DFT results

[DFT (r2SCAN)] Sc2Zn2O5 (space group R3m, #160): max. longitudinal piezo coefficient e = 0.16 C/m2, maximum longitudinal piezoelectric strain coefficient = 0.9 pC/N, maximum piezoelectric strain constant in shear = 1.3 pC/N, magnitude of the hydrostatic piezoelectric coefficient dh = 0.1 pC/N, highest longitudinal piezoelectric coefficient g = 6.7 mV m/N, maximum k_t² = 0.1 %